Calculated properties

Calculations on a freestanding (001)-oriented tetragonal Hf₀.₅Zr₀.₅O₂ (P42/nmc) thin film with a thickness of 2 cation layers (indexed on a 3.6 × 3.6 × 5.2 Å cell, Hf and Zr in alternate planes, with 2 H2O taken up on each face per 26 Å² cell) with HSE06 on r²SCAN+rVV10 geometries (remark: the same calculation in r2SCAN+rVV10 missed its lab check; it may have no barrier to the lower form; only metastable) yield a surface energy (mean of both faces, relative to the crystal and free H2O at 0 K) of 0.13 J/m². With r²SCAN+rVV10, we obtain for a free-standing (010) film of 6 cation layers cut from monoclinic (P21/c) ZrO2 (with 1 × (3 O replaced by 2 N) on each face per 27 Å² cell) (remark: not checked against measurements) a surface energy (mean of both faces, relative to the crystal and free NH3 and H2O at 0 K) of 5.16 J/m², an energy relative to the bulk monoclinic (P21/c) phase and free NH3 and H2O at 0 K of 1436.9 meV per cation, an energy change from the bare film (per 3 O replaced by 2 N, taking up NH3 and giving off H2O, negative if favorable) of 5.942 eV and a change in ionisation energy from the bare film (from the bulk band edge, mean of both faces) of -1.95 eV. Calculations on a free-standing rock-salt (Fm-3m) ZnO(100) slab with 8 cation layers (2×2 cell, with 4 H2O taken up on each face per 36 Å² cell) with r²SCAN+rVV10 (remark: this method missed its lab check) yield a surface energy (mean of both faces, relative to the crystal and free H2O at 0 K) of -0.55 J/m² and an energy change from the bare film (per H2O taken up, negative if favorable) of -0.927 eV. With one-shot HSE06 on r²SCAN+rVV10 orbitals and geometries, we obtain for a free-standing (100) slab of antipolar orthorhombic (Pbca) HfO₂ with 6 cation layers (indexed on a 10.0 × 5.2 × 5.0 Å cell, bare) (remark: not checked against measurements; it may have no barrier to the lower form; only metastable) a surface energy (mean of both faces) of 1.96 J/m² and an energy relative to the bulk monoclinic (P21/c) phase of 592.4 meV per cation.